First-principles data

Formula  Case  Method  Remark  Barrier to hop into a neighbouring Nb vacancy [eV]
P substituted at the Nb position in non-crystalline Ni60Nb40  mean over sites  r²SCAN  not checked against measurements; a learned potential made the glass; only 2 sites gave a value; sites were chosen for an easy hop of the host's atom  0.23